We ran LAK on r2SCAN geometries on an O atom (bonded to 1 In, 1 Ga and 2 Zn; 2.80 Å from the defect) at an O vacancy holding one H (charge +1; as H on metal; the missing O was bonded to 1 Ga and 3 Zn; nearest metals Ga at 1.9 Å, Zn at 2.1 Å, Zn at 2.7 Å, Zn at 3.3 Å and Zn at 3.4 Å) in underdense amorphous InGaZnO$_{4}$ of density 5.53 g/cm³ (remark: such values missed their lab check; a learned potential made the glass) and found that its ¹⁷O C_Q is 1.53 MHz.
We ran LAK on r2SCAN geometries on an O atom (bonded to 2 In and 1 Ga; 2.38 Å from the defect) at interstitial H (charge -1; as H on metal; nearest metals In at 1.8 Å, In at 2.0 Å, Ga at 2.8 Å, In at 3.0 Å and In at 3.6 Å) in a-InGaO (In:Ga = 1:2) (remark: such values missed their lab check; a learned potential made the glass; usually not the lowest form at this charge; includes a lasting rearrangement of the glass) and found that its ¹⁷O C_Q is 6.22 MHz.
We ran HSE06 on r2SCAN geometries on an O atom (bonded to 2 Ga and 1 Zn; 2.81 Å from the defect) at interstitial H (charge -1; as H on metal; nearest metals Ga at 1.5 Å, In at 2.3 Å, Zn at 2.5 Å, Zn at 2.5 Å and Zn at 3.1 Å) in amorphous In-Ga-Zn-O (In:Ga:Zn = 1:1:4) (remark: such values missed their lab check; a learned potential made the glass; usually not the lowest form at this charge; includes a lasting rearrangement of the glass) and found that its ¹⁷O C_Q is 5.05 MHz.
We ran DFT (r2SCAN) on an O atom (bonded to 1 In, 1 Ga and 1 Zn; 2.93 Å from the defect) at interstitial H (charge -1; as H on metal; nearest metals Zn at 1.8 Å, In at 1.9 Å, Zn at 2.9 Å, Ga at 3.0 Å and Zn at 3.2 Å) in amorphous In-Ga-Zn oxide (In:Ga:Zn = 1:1:2) (remark: such values missed their lab check; a learned potential made the glass; usually not the lowest form at this charge) and found that its ¹⁷O C_Q is 5.20 MHz and its asymmetry η$_{Q}$ of the quadrupole coupling tensor is 0.29.
We ran DFT (r2SCAN) on an O atom (bonded to 1 In, 1 Ga and 1 Zn; 3.00 Å from the defect) at interstitial H (charge -1; as H on metal; nearest metals Zn at 1.7 Å, Ga at 1.7 Å, Zn at 2.3 Å, Zn at 2.7 Å and Ga at 3.1 Å) in amorphous In-Ga-Zn oxide (In:Ga:Zn = 4:1:1) (remark: such values missed their lab check; a learned potential made the glass; usually not the lowest form at this charge) and found that its ¹⁷O C_Q is 4.87 MHz and its asymmetry η$_{Q}$ of the quadrupole coupling tensor is 0.63.
We ran LAK on r2SCAN geometries on an O atom (bonded to 1 Ga and 3 Zn; 2.81 Å from the defect) at an O vacancy (charge 0; the missing O was bonded to 1 Ga and 2 Zn; nearest metals Ga at 1.5 Å, Zn at 1.6 Å, Zn at 2.6 Å, Ga at 2.9 Å and Zn at 3.7 Å) in amorphous In-Ga-Zn-O (In:Ga:Zn = 1:3:6) (remark: such values missed their lab check; a learned potential made the glass; includes a lasting rearrangement of the glass; the sign means little, as η is near 1) and found that its ¹⁷O C_Q is 1.84 MHz.
We ran HSE06 on r2SCAN geometries on an O atom (bonded to 1 In and 3 Zn at 1.96 to 2.15 Å) in amorphous In-Ga-Zn-O (In:Ga:Zn = 5:1:6) (non-defective cell, melt-quench realization 1) (remark: such values missed their lab check; a learned potential made the glass) and found that its ¹⁷O C_Q is 3.38 MHz.
When an O atom (of a hydroxyl; neighbours Ga at 2.05 Å (which has 5 O), Zn at 2.09 Å (4 O), Zn at 2.30 Å (5 O); H at 0.971 Å; 0.97 Å from the defect) at interstitial H (charge -1; as a hydroxyl; nearest metals Zn at 2.4 Å, Zn at 2.5 Å, Ga at 2.5 Å, Zn at 2.8 Å and In at 3.1 Å) in amorphous In-Ga-Zn-O (In:Ga:Zn = 1:3:2) is calculated with DFT (r2SCAN) (remark: such values missed their lab check; a learned potential made the glass; metals trap two of the electrons, and in HSE06 such forms are almost never as stable as charge +1; includes a lasting rearrangement of the glass), the ¹⁷O C_Q is -5.98 MHz and the asymmetry η$_{Q}$ of the quadrupole coupling tensor is 0.29.
When an O atom (neighbours Zn at 1.96 Å (which has 4 O), Zn at 1.97 Å (4 O), In at 2.21 Å (6 O), Zn at 2.27 Å (5 O); 2.59 Å from the defect) at interstitial H (charge -1; as H on metal; nearest metals Ga at 1.6 Å, Zn at 2.1 Å, In at 3.1 Å, Zn at 3.2 Å and In at 3.3 Å) in amorphous In-Ga-Zn oxide (In:Ga:Zn = 3:1:2) is calculated with LAK on r2SCAN geometries (remark: such values missed their lab check; a learned potential made the glass; usually not the lowest form at this charge; includes a lasting rearrangement of the glass), the ¹⁷O C_Q is -2.62 MHz and the asymmetry η$_{Q}$ of the quadrupole coupling tensor is 0.83.
When an O atom (bonded to 3 Ga; 2.55 Å from the defect) at an O vacancy holding one H (charge -1; as H on metal; the missing O was bonded to 3 Ga; nearest metals Ga at 1.6 Å, Ga at 1.6 Å, Ga at 2.1 Å, Ga at 3.3 Å and Ga at 3.4 Å) in amorphous Ga2O3 is calculated with DFT (r2SCAN) (remark: such values missed their lab check; a learned potential made the glass; metals trap two of the electrons, and in HSE06 such forms are almost never as stable as charge +1; the sign means little, as η is near 1), the ¹⁷O C_Q is -5.19 MHz and the asymmetry η$_{Q}$ of the quadrupole coupling tensor is 0.90.
When an O atom (bonded to 2 In, 1 Ga and 1 Zn at 1.97 to 2.20 Å) in amorphous In-Ga-Zn-O (In:Ga:Zn = 4:2:3) (non-defective cell, melt-quench realization 6) is calculated with DFT (r2SCAN) (remark: such values missed their lab check; a learned potential made the glass), the ¹⁷O C_Q is -2.33 MHz and the asymmetry η$_{Q}$ of the quadrupole coupling tensor is 0.41.
We ran HSE06 on r2SCAN geometries on an O atom (bonded to 1 In, 2 Ga and 1 Zn; to 2 In and 2 Ga without the defect; 3.26 Å from the defect) at interstitial H (charge -1; as a hydroxyl; nearest metals Zn at 2.5 Å, In at 2.6 Å, In at 2.6 Å, Zn at 2.9 Å and Ga at 3.0 Å) in amorphous In-Ga-Zn-O (In:Ga:Zn = 2:2:1) (remark: such values missed their lab check; a learned potential made the glass; metals trap two of the electrons, and in HSE06 such forms are almost never as stable as charge +1; includes a lasting rearrangement of the glass) and found that its ¹⁷O C_Q is -3.04 MHz.
We ran DFT (r2SCAN) on an O atom (bonded to 1 Ga and 3 Zn at 1.82 to 2.05 Å) in a-GaZnO (Ga:Zn = 1:1) (non-defective cell, melt-quench realization 1) (remark: such values missed their lab check; a learned potential made the glass) and found that its ¹⁷O C_Q is -2.64 MHz and its asymmetry η$_{Q}$ of the quadrupole coupling tensor is 0.64.
When an O atom (bonded to 4 In at 2.16 to 2.25 Å) in a-InGaO (In:Ga = 1:1) (non-defective cell, melt-quench realization 3) is calculated with r2SCAN with semicore states (remark: such values missed their lab check; a learned potential made the glass), the ¹⁷O C_Q is 3.85 MHz.
When an O atom (bonded to 3 In and 1 Ga; 3.58 Å from the defect) at interstitial H (charge +1; as a hydroxyl; nearest metals In at 2.8 Å, Ga at 2.9 Å, In at 2.9 Å, In at 3.1 Å and In at 3.1 Å) in amorphous In-Ga oxide (In:Ga = 3:1) is calculated with LAK on r2SCAN geometries (remark: such values missed their lab check; a learned potential made the glass; includes a lasting rearrangement of the glass), the ¹⁷O C_Q is -2.38 MHz.
We ran LAK on r2SCAN geometries on an O atom (bonded to 2 In and 2 Zn; 3.37 Å from the defect) at an O vacancy (charge 0; the missing O was bonded to 2 In and 1 Zn; nearest metals In at 1.4 Å, In at 2.1 Å, Zn at 2.2 Å, In at 3.2 Å and Zn at 3.3 Å) in amorphous In-Ga-Zn-O (In:Ga:Zn = 5:1:3) (remark: such values missed their lab check; a learned potential made the glass) and found that its ¹⁷O C_Q is 1.97 MHz.